Computed values

We ran r2SCAN on the (112̄0) surface of VCoSi [R3̄m] (slab thickness = 3.7 Å) (remark: doubtful: the cells may be in different spin or electronic states, so their differences needn't come from the stated change) and found that its surface energy is 2.2 J/m2.